| Crystal | Symmetry | Case | Method | Remark | Result |
|---|---|---|---|---|---|
| indium gallium zinc oxide InGaZnO4 | P2/m | V(In), Ga and Zn ordered in rows, charge 0, spin 1/2, on the In site with 6 O at a mean 2.19 Å, about C1 symmetry, nucleus: O with 1 O at 1.31 Å and 1 In at 2.41 Å, part of the defect and with the most spin | r2SCAN on HSE06 geometries | the state is in doubt | Voronoi spin population of the atom 0.484 electrons |
| the gas-phase dissociative ionization e⁻ + RhCp(CO)(PH3) → Rh(CO)(PH3)⁺ + Cp + 2 e⁻ | - | - | r2SCAN-D4//ωB97X-D3(BJ) | not checked against measurements; a ground state's spin is unsure | reaction threshold energy from thermochemistry at 0 K 10.64 eV |
| C in place of one Ni atom in the top plane of the ferromagnetic Ni(111) surface | - | C relaxes off the site | BEEF-vdW on rescaled rev-vdW-DF2 geometries | the same calculation in rev-vdW-DF2 missed its lab check on pure metals | substitution energy E_sub with μ_C = E(CH4) − 2 E(H2) in the gas phase and μ_Ni from FM bulk Ni 2.59 eV; segregation energy relative to the equivalent site 4.0 Å below the surface (negative if this site is favored) -0.72 eV |
| orthorhombic Pca2_1 HfO2 with Al and Ce on 6.25% and 3.12% of the cation sites and compensating V_O on 1.56% of the O sites | - | stress-free, one quasi-random Hf29Al2CeO63 cell, lowest unconstrained path found for polarization reversal in 32 formula units | LDA | not checked against measurements | energy barrier to polarisation reversal, ΔE_b 37.4 meV per formula unit |
| lanthanum-doped tetragonal HfO2 (space group P42/nmc) with La on 6.25% of its cation sites and compensating vacancies on 1.56% of its O sites | - | clamped to the polar phase's (111) plane at -3% biaxial strain, in its own lowest orientation, one quasi-random Hf30La2O63 cell | r2SCAN | not checked against measurements; the tetragonal cell is distorted, and is tetragonal only on average | direction-averaged optical permittivity 4.71 |
| bare (0001) face of ruthenium | - | reaction Ru(tmm)(CO)3 → Ru(tmm)(CO)3* (between the inhibitors; Ru(tmm)(CO)3 = tricarbonyl(trimethylenemethane)ruthenium) at a full inhibitor layer of 1,2,4-triazole (bound by triazole → C2H3N3*; 3.8 per nm²), less one molecule per cell,, 1.57 nm² cell, gas at 10 Pa | transition-state theory on optB88-vdW//r2SCAN+rVV10 | not checked against measurements; from a constrained structure, not a true saddle; the inhibitors move aside, over an unknown barrier; the top may be a constrained point on the way into the layer; with estimated vibrations | log10 of the net rate per site in s⁻¹ at 150 °C, ignoring competing reactions 3.8; log10 of the net rate per site in s⁻¹ at 250 °C, ignoring competing reactions 3.1; log10 of the net rate per site in s⁻¹ at 350 °C, ignoring competing reactions 2.4 |
| gaseous Ni(PF3)4⁻ | - | doublet, anion of: tetrakis(trifluorophosphine)nickel | ωB97X-D3(BJ) | - | shortest Ni–P bond length (central atom to ligand) 2.048 Å; longest Ni–P distance from the central atom to a ligand 2.248 Å; minimum bond angle θ(P–Ni–P) 103 °; largest phosphorus–nickel–phosphorus bond angle 114 ° |
| amorphous 5:1:6 indium-gallium-zinc oxide | - | O atom (bonded to 1 In, 1 Ga and 2 Zn; 3.86 Å from the defect) at an O vacancy (charge +2; the missing O was bonded to 2 In and 2 Zn; nearest metals In at 2.2 Å, Zn at 2.2 Å, Zn at 2.2 Å, In at 2.3 Å and Zn at 3.6 Å) | r2SCAN | such values missed their lab check; a learned potential made the glass; includes a lasting rearrangement of the glass | C_Q (e²qQ/h) of ¹⁷O 3.06 MHz; electric field gradient asymmetry parameter 0.64 |
| methylated amorphous SiO2 (a model of SiOCH), with 2.8 Si-CH3 and 1.4 OH per nm² | - | RuO4 adsorbed on a full inhibitor layer of HCOOH (bound by HCOOH + OH* → CHO2* + H2O; 1.4 per nm²), 1.45 nm² cell | transition-state theory on ωB97M-V//r2SCAN+rVV10 | not checked against measurements; one patch of a glass that a learned potential made; the slab may have a lower form; with estimated vibrations | Arrhenius activation energy for molecular desorption (250 °C) 0.43 eV; base-10 logarithm of the rate constant for desorption of the intact molecule in s⁻¹ at 150 °C 10.3; base-10 logarithm of the rate constant for desorption of the intact molecule in s⁻¹ at 250 °C 11.3; base-10 logarithm of the rate constant for desorption of the intact molecule in s⁻¹ at 350 °C 11.9 |
| SiC | F-43m | in tension along [111], other stresses relaxed | r2SCAN | - | stored elastic energy at 1% elongation 1.8 meV atom⁻¹; stored elastic energy at 2.5% elongation 11.0 meV atom⁻¹; stored elastic energy at 5% elongation 42.1 meV atom⁻¹; stored elastic energy at 7.5% elongation 90.4 meV atom⁻¹; stored elastic energy at 10% elongation 152.2 meV atom⁻¹; stored elastic energy at 12.5% elongation 223.6 meV atom⁻¹ |
| TiN(111) surface with 1 ML of NH at the lattice positions of the next N layer | - | reaction N-H* + Ru(EtCp)2 → N-Ru(EtCp)* + EtCpH (Ru(EtCp)2 = bis(ethylcyclopentadienyl)ruthenium), 0.93 nm² cell | optB88-vdW//r2SCAN+rVV10 | r2SCAN+rVV10 missed its lab check on barriers; a structure isn't fully relaxed; crowded by its periodic images; the path was followed in a higher electronic state | activation energy from the adsorbed state 3.06 eV; transition-state level, with the zero of energy at the separated reactants 1.87 eV |
| a-HfO2 slab with 6.7 surface OH per nm² | - | reaction O-H* + Hf(NMe2)4 → O-Hf(NMe2)3* + HNMe2 (Hf(NMe2)4 = tetrakis(dimethylamido)hafnium) at a full inhibitor layer of trichloro(propyl)silane (bound by Si(nPr)Cl3 + H* → SiC3H7Cl2* + HCl; 2.5 per nm²), 1.19 nm² cell, gas at 10 Pa | transition-state theory on rev-vdW-DF2//r2SCAN+rVV10 | not checked against measurements; a higher saddle may lie on the way; a surface atom is drawn up, over an unknown barrier; an unconfirmed saddle; one patch of a glass that a learned potential made; with estimated vibrations | Arrhenius activation energy E_a with the adsorbed state as initial state, T = 250 °C 1.96 eV; log10[k(250 °C)/s⁻¹] for the adsorbed precursor state reacting -10.3; log10 of the reactive sticking probability at 250 °C -23.1 |